Calculated properties

OH-terminated amorphous SiO2 (4.1 OH nm⁻²), Si atom (in C2H8NOSi; bonded to H, O and N, and to O of the surface) of the adsorbed product of the step O-SiH(NMe2)2* + H2O → O-SiH(NMe2)(OH)* + HNMe2 (earlier: SiH(NMe2)3 binds at O-H and loses NMe2 as HNMe2), areal coverage of 0.69 per square nanometer by r2SCAN ΔSCF on r2SCAN+rVV10 geometries (remark: its lab check passed, but had no case like this; one small patch, and a learned potential made the glass; the surface is metastable, as it has a lower form; the product may have lower forms) => EB(Si 2p3/2) (adsorbate-free surface E_vac = 0, calibrated to one experimental line) 107.52 eV, EB(Si 2p3/2) − EB(substrate Si 2p3/2) -1.34 eV, initial-state term of ΔEB(Si 2p3/2) relative to the substrate line -1.44 eV, final-state contribution to the Si 2p3/2 core-level shift relative to the substrate peak 0.10 eV
clean (100) surface of silicon with p(2×2) ordering of buckled dimers, surface Si atom (bonded to 3 Si, and to B of the adsorbate; 0.2 Å below the adsorbate-free surface's top heavy atom) beside reacted B2H6 (rearranged), areal coverage of 0.85 per square nanometer by r2SCAN ΔSCF on r2SCAN+rVV10 geometries (remark: its lab check passed, but had no case like this; other products may be lower) => EB(Si 2p3/2) (adsorbate-free surface E_vac = 0, calibrated to one experimental line) 104.09 eV, EB(Si 2p3/2) − EB(substrate Si 2p3/2) -0.16 eV, initial-state term of ΔEB(Si 2p3/2) relative to the substrate line -0.32 eV, final-state contribution to the Si 2p3/2 core-level shift relative to the substrate peak 0.16 eV
clean NiSi(010) (Pnma setting, b the shortest axis), surface Si atom (bonded to 5 Ni; level with the surface's top heavy atom; one of 4 alike) by r2SCAN ΔSCF on r2SCAN+rVV10 geometries (remark: its lab check passed, but had no case like this; the thin slab distorts; the surface is metastable, as it has a lower form) => Fermi-referenced Si 2p3/2 XPS binding energy calibrated to a single measured peak 99.49 eV, EB(Si 2p3/2) − EB(substrate Si 2p3/2) -0.08 eV, initial-state term of ΔEB(Si 2p3/2) relative to the substrate line 0.09 eV, final-state contribution to the Si 2p3/2 core-level shift relative to the substrate peak -0.17 eV